DFT results

Within DFT-LDA, orthorhombic SnSiO4(010) (space group Cmmm) (thickness t = 9.7 Å) is found to have a γ_surf of 1.60 J/m2.
Within r2SCAN+rVV10, orthorhombic CuSe2(010) (thickness t = 15.6 Å) is found to have an average DOS within approximately ±0.2 eV of the Fermi level of 0.547 states/eV per atom.
Within PW91, Ga substituting for C in CaZnC2O6 (space group R-3) (1 in 8) is found to have a total spin magnetic moment of the cell of 0.999 μB and a max. atomic spin moment ms of 0.140 μB.
Within PBE0, orthorhombic ScTaO4(100) (space group Cmmm) (thickness t = 13.3 Å) is found to have a conduction band minimum below the vacuum level of 5.12 eV.
Within DFT-LDA, the neutral point defect V_Sr (site 2 of 2) in trigonal Sr3ZrTi2O9 (space group P-3m1) (supercell size: 30 atoms) is found to have a maximum host-atom displacement Δr_max of 0.115 Å.
The point defect Zr_Hf in trigonal HfMoC2 (space group P-3m1) (substituted fraction x = 1/9) was studied in r2SCAN meta-GGA, where its energy of substitution equals 0.24 eV.
Within DFT (PBE), Cl substituting for O (site 3 of 8) in Hf2TiVO8 (space group Pm) (1 in 16) (remark: doubtful: it includes the strain energy of another functional's geometry) is found to have an energy of substitution of 2.57 eV.
orthorhombic VW2Si6 (space group Immm) was studied in DFT (PBE) (remark: doubtful: it includes the strain energy of another functional's geometry), where its formation energy equals -0.33 eV per atom.
Within DFT (PBEsol), hexagonal AlZn3 (space group P6_3/mmc) is found to have an average DOS within approximately ±0.4 eV of the Fermi level of 0.307 states/eV per atom and a mixing energy relative to Al and Zn in the P63/mmc structure of 49.33 meV atom⁻¹.
The neutral point defect V_Cl (site 2 of 2) in monoclinic Na3Li3Cl4I2 (space group P2/m) (supercell size: 24 atoms) was studied in DFT (PBE), where its total spin magnetic moment of the cell equals 0.933 μB and its max. atomic spin moment ms equals 0.312 μB.
The (010) surface of Ta2NbC3 (space group Immm) (4.5 Å film) was studied in DFT-LDA, where its work function Φ equals 3.58 eV.
Within rev-vdW-DF2, a sheet of Sn2SSe (space group Pmc21) (1 layer) is found to have a computed direct band gap of 1.247 eV.
monoclinic In2GaAl2As5 (space group Cm) was studied in MACE-MPA-0 (machine-learned potential), where its GH equals 26.83 GPa and its Young's modulus (Voigt–Reuss–Hill average) equals 70.49 GPa.
orthorhombic CoNiB(110) (space group Fmmm) (thickness t = 3.6 Å) was studied in DFT (PBEsol), where its γ_surf equals 2.85 J/m2.
Within DFT (PBEsol), orthorhombic PtGe is found to have an average DOS within approximately ±0.4 eV of the Fermi level of 0.270 states/eV per atom.
rhombohedral InAlSbBi(11-20) (space group R3m) (thickness t = 6.9 Å) was studied in SCAN, where its ionisation energy equals 4.72 eV.
Within DFT (PBEsol), the neutral point defect V_Pd in trigonal PdSe (space group P-3m1) (supercell of 36 atoms, under selenium-rich conditions) is found to have an E_form of -0.21 eV.
Within BLYP, the point defect As_C (site 2 of 6) in trigonal ZrSiC2 (space group P3m1) (substituted fraction x = 1/24) (remark: doubtful) is found to have a total spin magnetic moment of the cell of 0.308 μB and a max. atomic spin moment ms of 0.022 μB.
Within HSE06 hybrid DFT, orthorhombic Ag2PdO2 (space group Immm) is found to have a computed band gap Eg of 1.14 eV.
Within DFT (PBE), a film, in (110) orientation, of IrCuAl2 (thickness ≈ 8 Å, Ti substituted for the outermost Al) is found to have a computed band gap Eg of 0.00 eV.
The point defect Sb_Si (site 1 of 2) in trigonal TiSiC2 (space group P3m1) (substituted fraction x = 1/8) was studied in HSE06 hybrid DFT (remark: doubtful), where its total spin magnetic moment of the cell equals 0.500 μB and its max. atomic spin moment ms equals 0.056 μB.
Within DFT (PBE), orthorhombic CoCuGaAs (space group Pmn2_1) (remark: without LO-TO splitting) is found to have a top zone-centre optical mode of 265 1/cm.
Within DFT (PBEsol), scheelite HfGeO4(001) (thickness t = 7.9 Å) is found to have an ionisation energy of 7.60 eV.
Within DFT (PBEsol), hexagonal TiAs(11-20) (space group P6_3/mmc) (thickness t = 3.6 Å) is found to have a mean distance to the closest neighbouring atom of 2.477 Å, a slab thickness d between the centres of the outermost atoms of 2.425 Å and a shortest interatomic contact of 2.477 Å.
Within DFT (PBEsol), tetragonal TaRe2 (space group I4/mmm) is found to have a length of lattice vector a of 3.148 Å and a c of 9.410 Å.
Within DFT-LDA, a neutral Sb-on-Bi antisite (next to 4 Se and 2 Te) in BiSbSeTe2 (space group P1) (30-atom cell, from the pure elements) (remark: doubtful: it includes the strain energy of another functional's geometry) is found to have an E_form of 0.33 eV.
tetragonal Hf2ZrCN2 (space group I4mm) was studied in DFT (PBEsol), where its length of lattice vector a equals 3.212 Å, its c equals 13.71 Å, its ρ_calc equals 11.46 g/cm3, its mean distance to the closest neighbouring atom equals 2.258 Å and its shortest interatomic contact equals 2.229 Å.
Within DFT (PBEsol), monoclinic Sb2SeTe2 (space group C2/m) is found to have a lowest ω_opt(Γ) (< 0 if imaginary) of 38.22 1/cm.
A 2D sheet of rhombohedral CdHgPCl (space group R3m) (2-layer-thick film) was studied in PBE+D3(BJ) (remark: doubtful: the k-mesh, or the interpolation on it, may be too coarse), where its work function Φ equals 4.26 eV.
A 2D sheet of rhombohedral InGaSe2 (space group R3m) (2-layer-thick film) was studied in SCAN (remark: doubtful), where its ionisation energy equals 5.57 eV.
dhcp Al(0001) (thickness t = 11.6 Å) was studied in r2SCAN meta-GGA, where its average DOS within approximately ±0.2 eV of the Fermi level equals 0.462 states/eV per atom.
tetragonal LaAuAl3(100) (space group I4mm) (thickness t = 8.8 Å) was studied in r2SCAN meta-GGA (remark: doubtful: it includes the strain energy of another functional's geometry), where its γ_surf equals 1.34 J/m2.